Q: What does LDA give for Ga$_{4}$NP$_{3}$ (#215)?
A: The shear modulus (Hill average) is 60.82 GPa, the Young's modulus (Hill average) is 153.0 GPa, the elastic constant C11 is 162.7 GPa, the elastic constant C12 is 76.56 GPa, the elastic constant C44 is 76.62 GPa and the Poisson's ratio (Hill average) is 0.258.

Task: estimate the GFN1-xTB (tight binding) result for As$_{2}$In$_{3}$P (#44).
Answer: shear modulus (Hill average) 17.27 GPa, Young's modulus (Hill average) 47.10 GPa, Poisson's ratio (Hill average) 0.363, Vickers hardness (empirical estimate) 2.608 GPa, longitudinal speed of sound in a polycrystal 3.905 km/s and transverse speed of sound in a polycrystal 1.808 km/s

In the lab, SnSe (Pnma) shows a Young's modulus of 26.4 GPa (ultrasonic pulse echo). In the lab, SnSe (α, Pnma) shows a shear modulus of 16 GPa and a Poisson's ratio of 0.22.
Q: What does PBEsol give for NaCl-type tin selenide?
A: The shear modulus (Hill average) is 32.62 GPa, the Young's modulus (Hill average) is 82.03 GPa, the elastic constant C11 is 147.9 GPa, the elastic constant C12 is 10.57 GPa, the elastic constant C44 is 18.79 GPa and the Poisson's ratio (Hill average) is 0.257.

Measurements on WS2 (P63/mmc) find a Young's modulus of 302.4 GPa (monolayer).
Q: What does GFN1-xTB (tight binding) give for 3R-tungsten disulfide (#160) (remark: doubtful: it relaxed to a cell whose proportions differ from the given one's by over 8%)?
A: The shear modulus (Hill average) is 38.57 GPa, the Young's modulus (Hill average) is 95.89 GPa, the elastic constant C11 is 207.3 GPa, the elastic constant C12 is 39.98 GPa and the elastic constant C13 is 15.36 GPa.

Q: What does EAM (force field) give for ordered Zr$_{0.4}$Ti$_{0.6}$ (#166)?
A: The shear modulus (Hill average) is 23.09 GPa, the Young's modulus (Hill average) is 64.56 GPa, the elastic constant C11 is 171.8 GPa, the elastic constant C12 is 84.41 GPa, the elastic constant C13 is 59.61 GPa and the elastic constant C33 is 199.2 GPa.

Task: estimate the PET-OMat-S (machine-learned potential) result for Ta2TiIrO8 (Imm2).
Answer: shear modulus (Hill average) 89.65 GPa and Young's modulus (Hill average) 237.1 GPa

Q: What does PBEsol give for Ge3C (P-4m2)?
A: The shear modulus (Hill average) is 63.22 GPa, the Young's modulus (Hill average) is 157.1 GPa, the elastic constant C11 is 169.8 GPa, the elastic constant C12 is 64.59 GPa, the elastic constant C13 is 65.67 GPa and the elastic constant C33 is 182.8 GPa.

Q: What does PET-OMat-S (machine-learned potential) give for AgAl$_{2}$SbSn$_{2}$ (#187)?
A: The shear modulus (Hill average) is 6.74 GPa, the Young's modulus (Hill average) is 19.39 GPa, the elastic constant C11 is 72.15 GPa, the elastic constant C12 is 64.15 GPa, the elastic constant C13 is 50.03 GPa and the elastic constant C33 is 48.22 GPa.

Q: What does PET-MAD-S 1.6 (machine-learned potential) give for N$_{5}$Sc$_{3}$Y$_{2}$ (#71)?
A: The shear modulus (Hill average) is 136.7 GPa, the Young's modulus (Hill average) is 322.1 GPa, the Poisson's ratio (Hill average) is 0.178, the longitudinal speed of sound in a polycrystal is 8.362 km/s, the transverse speed of sound in a polycrystal is 5.233 km/s and the elastic Debye temperature is 734.9 K.

Task: estimate the PET-OMat-S (machine-learned potential) result for CoFe$_{2}$Ni$_{4}$Pt (#47).
Answer: shear modulus (Hill average) 95.43 GPa, Young's modulus (Hill average) 243.4 GPa, Poisson's ratio (Hill average) 0.275, longitudinal speed of sound in a polycrystal 5.378 km/s, transverse speed of sound in a polycrystal 2.995 km/s and elastic Debye temperature 437.2 K

Task: estimate the optB88-vdW result for barium orthotitanate (#139) (using the Ba$_{2}$HfO$_{4}$ cell parameters).
Answer: shear modulus (Hill average) 51.86 GPa, Young's modulus (Hill average) 124.1 GPa, elastic constant C11 133.4 GPa, elastic constant C12 43.11 GPa and elastic constant C13 38.48 GPa

Q: What does PBE give for tetragonal thallium monoselenide (#140)?
A: The shear modulus (Hill average) is 8.96 GPa, the Young's modulus (Hill average) is 23.60 GPa, the elastic constant C11 is 31.95 GPa, the elastic constant C12 is 14.72 GPa and the elastic constant C13 is 11.41 GPa.

Q: What does PET-OMAD-S (machine-learned potential) give for Mg$_{2}$PbSSe$_{2}$ (#36)?
A: The shear modulus (Hill average) is 6.51 GPa, the Young's modulus (Hill average) is 18.28 GPa, the Poisson's ratio (Hill average) is 0.405, the longitudinal speed of sound in a polycrystal is 3.035 km/s, the transverse speed of sound in a polycrystal is 1.215 km/s and the elastic Debye temperature is 134.9 K.

Q: What does PET-OMAD-S (machine-learned potential) give for N$_{2}$VZr (#166)?
A: The shear modulus (Hill average) is 130.9 GPa, the Young's modulus (Hill average) is 338.2 GPa, the elastic constant C11 is 427.5 GPa, the elastic constant C12 is 176.6 GPa, the elastic constant C13 is 208.8 GPa and the elastic constant C33 is 391.0 GPa.

Q: What does Stillinger-Weber (force field) give for CdHgZnS3 (P3m1)?
A: The shear modulus (Hill average) is 32.73 GPa, the Young's modulus (Hill average) is 85.99 GPa, the elastic constant C11 is 127.5 GPa, the elastic constant C12 is 53.31 GPa, the elastic constant C13 is 50.87 GPa and the elastic constant C33 is 127.8 GPa.

Task: estimate the MACE-MPA-0+D3(BJ) (machine-learned potential) result for ordered Mg$_{0.375}$Cd$_{0.125}$Zn$_{0.5}$O (#6).
Answer: shear modulus (Hill average) 36.20 GPa, Young's modulus (Hill average) 99.00 GPa, Poisson's ratio (Hill average) 0.367, longitudinal speed of sound in a polycrystal 6.016 km/s, transverse speed of sound in a polycrystal 2.755 km/s and elastic Debye temperature 398.2 K